{"compound": "4H-silicon carbide", "space_group": "#186", "system": "(Mg(Si)–S(C)) defect complex, 4H polytype, charge 0, on the Si site with 4 C at 1.88 to 1.89 Å and the C site with 4 Si at 1.89 Å, atom: S with 3 Si at 2.15 to 2.16 Å and 1 Mg at 2.34 Å, part of the defect", "method": "PBEsol ΔSCF on r2SCAN geometries", "remark": "such values missed their lab check, which had only other elements", "core-level S 2p binding-energy shift (relative to S on C's site at charge +2) [eV]": -1.26}
{"compound": "amorphous Al2O3 on monolayer MoS2", "system": "S atom (bonded to 3 Mo at 2.36 to 2.37 Å; 3.2 Å from the defect's centre; 1.5 Å into the monolayer MoS2 from the other interface) at an S vacancy (charge -1; spin moment 1 μB; 1.6 Å into the monolayer MoS2 from the interface) in a stack", "method": "r2SCAN ΔSCF on HSE06+D3(BJ) geometries", "remark": "atoms' shifts narrowly missed their lab check; one small model of the interface; the mean of any spin-split line", "core-level S 2p binding-energy shift (relative to the same atom without the defect) [eV]": -0.55}
{"compound": "monoclinic hafnium oxide", "space_group": "#14", "system": "(La(Hf)–S(O)) defect complex, charge -1, on the O site with 3 Hf at 2.04 to 2.14 Å, atom: S with 4 Hf at 2.40 to 3.21 Å, 9 O at 2.64 to 3.08 Å and 1 La at 2.76 Å, part of the defect", "method": "PBEsol ΔSCF on r2SCAN geometries", "remark": "such values missed their lab check, which had only other elements", "core-level S 2p binding-energy shift (relative to S on O's site at charge 0) [eV]": -0.29}
{"compound": "beta-gallium oxide", "system": "(S(O)–Zn(Ga)) defect complex, charge +3, on the Ga site with 6 O at 1.94 to 2.08 Å and the O site with 4 Ga at 1.87 to 2.07 Å, atom: S with 2 O at 1.59 Å, 1 Zn at 2.31 Å and 1 Ga at 2.45 Å, part of the defect", "method": "HSE06 ΔSCF on r2SCAN geometries", "remark": "such values missed their lab check, which had only other elements", "core-level S 2p binding-energy shift (relative to S on O's site at charge 0) [eV]": 5.85}